Calculated properties

Crystal & Case & Theory & Remark & Initial-state O 1s core-level binding energy shift relative to the O average in the defect-free film [eV] & Initial-state contribution to the O 1s binding energy shift, referenced to the same atom with no defect present [eV] \\
\hline
amorphous InGaZnO4 of low density (4.75 g/cm³) & O atom (bonded to 1 In, 1 Ga and 1 Zn; 2.72 Å from the defect) at an O vacancy holding one H (charge +1; as H on metal; the missing O was bonded to 2 In and 1 Ga; nearest metals Ga at 1.8 Å, In at 2.3 Å, In at 2.4 Å, Ga at 3.3 Å and Zn at 3.4 Å) & DFT (r2SCAN) & not checked against measurements; a learned potential made the glass; without the cell's charged background, about 0.2 eV higher per unit of positive charge; with the core hole its sign may differ & -0.15 & 0.09 \\